| compound | space group | theory | result | observed |
|---|---|---|---|---|
| Sr2Br3Cl | Pn-3m | r2SCAN+rVV10 | mass per unit volume 3.91 g/cc; energy relative to competing phases 43 meV/atom; cohesion energy 4.13 eV/atom | - |
| WP | P-6m2 | DFT-PBEsol | mass per unit volume 12.51 g/cc; DOS at E_F 0.37 per eV per atom | WP (MnP-type, Pnma): density 12.3 g/cm³ |
| Tl2Pb5Bi2Te10 | R-3m | DFT-r2SCAN | mass per unit volume 7.89 g/cc; energy relative to competing phases 49 meV/atom; cohesion energy 2.76 eV/atom; DOS at E_F 0.56 per eV per atom | - |
| Na2MoO4 | Pnma | DFT-PBEsol | mass per unit volume 3.16 g/cc | Na2MoO4 (cubic, H1_1 type, Fd-3m): density 3.6 g/cm³ |